Q: What does r²SCAN give for Al16Mg8O31 [R3m, rhombohedral]?
A: The formation energy is -3.18 eV per atom.

Q: What does r²SCAN+U give for cobalt(II) orthoborate kotoite?
A: The formation energy is -1.93 eV per atom.

Q: What does r²SCAN give for CoNi2 [P-3m1]?
A: The formation energy is 0.00 eV per atom.

Q: What does r²SCAN+rVV10 give for In5Mg10Cu4LiTe20 [I-4, tetragonal]?
A: The formation energy is -0.70 eV per atom.

Q: What does GGA-PBEsol give for Ca2NiSi3 [Fddd]?
A: The formation energy is -0.60 eV per atom.

Task: estimate the r²SCAN result for RhAlF6 [R-3, rhombohedral].
Answer: formation energy -2.80 eV per atom

Task: estimate the r²SCAN result for 312 MAX phase SnZr3C2.
Answer: formation energy -0.95 eV per atom

Task: estimate the r²SCAN result for Mg3P2 [Ia-3].
Answer: formation energy -0.82 eV per atom
As measured, it has a formation enthalpy of -464 kJ/mol (298 K).

Q: What does r²SCAN+rVV10 give for calcium ferrite-type magnesium aluminium oxide?
A: The formation energy is -3.24 eV per atom.
Experiment gives MgAl2O4 (spinel, Fd-3m) a formation enthalpy of -2300.3 kJ/mol (298 K).

Task: estimate the r²SCAN result for Cu6Ca2P5 [I4/mmm, tetragonal].
Answer: formation energy -0.55 eV per atom

Task: estimate the r²SCAN result for TlCrGeSeS3 [R-3].
Answer: formation energy -0.64 eV per atom

Q: What does r²SCAN give for RuNiFe2 [Fm-3m, cubic]?
A: The formation energy is 0.01 eV per atom.

Task: estimate the GGA-PBEsol result for Tl2Nb5Te2 [P4/nmm, tetragonal].
Answer: formation energy -0.17 eV per atom

Task: estimate the GGA-PBEsol result for Au4Pt5Pd3 [P-1, triclinic].
Answer: formation energy -0.03 eV per atom

Task: estimate the r²SCAN+U+rVV10 result for Cr4Fe2O15 [C2, monoclinic].
Answer: formation energy -1.55 eV per atom

Q: What does r²SCAN give for Co2NiPt3 [P-3m1]?
A: The formation energy is -0.09 eV per atom.

Q: What does r²SCAN give for CsHf3B9 [P6/mmm]?
A: The formation energy is -0.54 eV per atom.

Q: What does r²SCAN give for Y4O4TeF2 [I4/mmm, tetragonal]?
A: The formation energy is -3.76 eV per atom.

Q: What does r²SCANh give for PdGe23N32 [R-3m, rhombohedral]?
A: The formation energy is -0.03 eV per atom.

Q: What does HSE give for M'-type thulium orthotantalate?
A: The formation energy is -3.42 eV per atom.

Q: What does r²SCAN+rVV10 give for W3Te4Se2 [C2/c, monoclinic]?
A: The formation energy is -0.25 eV per atom.

Q: What does rev-vdW-DF2 give for Y3C4I2 [P2/c, monoclinic]?
A: The formation energy is -0.72 eV per atom.

Task: estimate the r²SCAN result for NdZnAsO [R-3m].
Answer: formation energy -1.99 eV per atom

Task: estimate the r²SCAN+rVV10 result for TiHgTeO6 [P312, trigonal].
Answer: formation energy -1.72 eV per atom

Task: estimate the r²SCAN result for Nb2Li6O7 [P-1, triclinic].
Answer: formation energy -2.44 eV per atom

Q: What does r²SCAN give for Hf2Lu4C4O [P-3m1, trigonal]?
A: The formation energy is -1.25 eV per atom.

Task: estimate the r²SCAN result for TiBi2O5 [Cmc21, orthorhombic].
Answer: formation energy -2.08 eV per atom

Q: What does GGA-PBEsol give for ordered HfTa0.5Nb0.5C2 [R-3m, rhombohedral]?
A: The formation energy is -0.85 eV per atom.

Task: estimate the r²SCAN+rVV10 result for In11P8Te4 [P-42m].
Answer: formation energy -0.34 eV per atom

Q: What does r²SCAN+rVV10 give for CsAlMo2O8 (caesium aluminium molybdate) [P-3m1, trigonal]?
A: The formation energy is -2.46 eV per atom.

Q: What does r²SCAN give for Ba2Y3Si2O12B [P21/m, monoclinic]?
A: The formation energy is -3.38 eV per atom.

Task: estimate the r²SCAN result for Pt6Cu5As [Immm].
Answer: formation energy -0.20 eV per atom